Computed values

Task: estimate the PBEsol result for Hf4AgZn (space group P4/mmm).
Answer: DOS near EF (about ±0.2 eV) 0.646 states/eV per atom, GH 56.86 GPa, Hill-averaged Young's modulus 147.5 GPa, stiffness matrix element C11 192.1 GPa, stiffness matrix element C12 68.82 GPa and stiffness matrix element C13 104.0 GPa

Task: estimate the vdW-DF-cx result for Mg3Y (space group I4/mmm).
Answer: DOS near EF (about ±0.2 eV) 0.635 states/eV per atom

Task: estimate the r²SCAN+rVV10 result for WReS3Te (space group P3m1) (+3.38% shear strain between [0001] and [1-100]).
Answer: DOS near EF (about ±0.2 eV) 0.380 states/eV per atom, strain-induced change in total energy 0.886 meV/atom and shear stress component 0.419 GPa

Task: estimate the rVV10 result for Sc2Al2BiSb (space group I4mm).
Answer: DOS near EF (about ±0.2 eV) 0.431 states/eV per atom

Q: What does LDA give for Li2MgSnTe4 (space group P2/m)?
A: The DOS near EF (about ±0.2 eV) is 0.498 states/eV per atom.

Q: What does r²SCAN give for LaCuP (space group P6_3/mmc) (remark: doubtful: the average over energy may be far from the value at the Fermi level itself, and can even change the other way)?
A: The DOS near EF (about ±0.2 eV) is 0.699 states/eV per atom.

Q: What does r²SCAN give for tetragonal YC2 (space group I4/mmm) (+2% uniaxial strain along [110])?
A: The DOS near EF (about ±0.2 eV) is 0.247 states/eV per atom, the Fermi velocity averaged over the Fermi surface is 9.478 10⁵ m/s, the strain-induced change in total energy is 3.392 meV/atom and the longitudinal stress in uniaxial tension (+) or compression (−) is 3.763 GPa.

Task: estimate the PBEsol result for Nb4Ta3Mo2 (space group P-3m1).
Answer: DOS near EF (about ±0.2 eV) 1.005 states/eV per atom

Task: estimate the TPSS result for HfPt2Ni (space group I4/mmm).
Answer: DOS near EF (about ±0.2 eV) 0.544 states/eV per atom and Fermi velocity averaged over the Fermi surface 3.621 10⁵ m/s

Q: What does TM give for In4BNP4 (space group R3m) (on the lattice of Ga4BNP4)?
A: The DOS near EF (about ±0.2 eV) is 0.056 states/eV per atom.

Q: What does HSE06 give for Ti5Zn (space group P4/mmm)?
A: The DOS near EF (about ±0.2 eV) is 0.843 states/eV per atom.

Task: estimate the r²SCAN result for YRh2Sn (space group I4/mmm) (+1.5% shear strain between [110] and [001]).
Answer: DOS near EF (about ±0.2 eV) 0.371 states/eV per atom, Fermi velocity averaged over the Fermi surface 5.740 10⁵ m/s, strain-induced change in total energy 0.843 meV/atom and shear stress component 0.997 GPa

Task: estimate the optB86b-vdW result for WRu2Ni (space group P4/mmm).
Answer: DOS near EF (about ±0.2 eV) 0.625 states/eV per atom, Fermi velocity averaged over the Fermi surface 4.456 10⁵ m/s, GH 154.3 GPa, Hill-averaged Young's modulus 396.3 GPa, stiffness matrix element C11 464.7 GPa and stiffness matrix element C12 191.5 GPa

Task: estimate the LDA result for SbBN2 (space group P-4m2) (on the lattice of AlBN2).
Answer: DOS near EF (about ±0.2 eV) 0.390 states/eV per atom and Fermi velocity averaged over the Fermi surface 3.831 10⁵ m/s

Task: estimate the HSE06 result for TiMoVCrC2 (space group P4mm).
Answer: DOS near EF (about ±0.2 eV) 0.264 states/eV per atom, GH 175.0 GPa, Hill-averaged Young's modulus 433.3 GPa, stiffness matrix element C11 509.4 GPa, stiffness matrix element C12 189.5 GPa and stiffness matrix element C13 143.4 GPa

Q: What does r²SCAN give for Mg2Co3Ga (space group R-3m)?
A: The DOS near EF (about ±0.2 eV) is 0.332 states/eV per atom, the spin polarisation of the electronic states near the Fermi level is -23.30 % and the highest spin magnetic moment among all atomic sites is 1.604 μ_B.

Task: estimate the AM05 result for BaLaZn2Si2 (space group P-3m1) (+2% biaxial strain in the (0001) plane).
Answer: DOS near EF (about ±0.2 eV) 0.619 states/eV per atom

Task: estimate the r²SCAN result for MoVAl6 (space group P4/mmm).
Answer: DOS near EF (about ±0.2 eV) 0.450 states/eV per atom

Q: What does HSE06 give for HfNiGa (space group I4mm)?
A: The DOS near EF (about ±0.2 eV) is 0.493 states/eV per atom, the Fermi velocity averaged over the Fermi surface is 4.641 10⁵ m/s, the GH is 59.10 GPa, the Hill-averaged Young's modulus is 156.0 GPa, the stiffness matrix element C11 is 198.2 GPa and the stiffness matrix element C12 is 113.0 GPa.

Task: estimate the LDA+SOC result for Pt5Cd (space group P4/mmm).
Answer: DOS near EF (about ±0.2 eV) 1.183 states/eV per atom

Q: What does r²SCAN give for ZrIr2Zn (space group P4/mmm) (+1.5% biaxial strain in the (110) plane, other dimensions held)?
A: The DOS near EF (about ±0.2 eV) is 0.227 states/eV per atom, the Fermi velocity averaged over the Fermi surface is 5.927 10⁵ m/s, the strain-induced change in total energy is 10.83 meV/atom and the ⟨σ∥⟩ (tension positive) is 7.234 GPa.

Q: What does HSE06 give for LaGa6Zn (space group P4/mmm)?
A: The DOS near EF (about ±0.2 eV) is 0.274 states/eV per atom.

Q: What does MS-B86bl give for WO2 (space group Fm-3m)?
A: The DOS near EF (about ±0.2 eV) is 1.516 states/eV per atom and the Fermi velocity averaged over the Fermi surface is 1.985 10⁵ m/s.

Task: estimate the PBEsol result for MnCoSi4 (space group P4/mmm).
Answer: DOS near EF (about ±0.2 eV) 0.592 states/eV per atom, GH 103.5 GPa, Hill-averaged Young's modulus 262.0 GPa, stiffness matrix element C11 263.9 GPa, stiffness matrix element C12 140.0 GPa and stiffness matrix element C13 116.3 GPa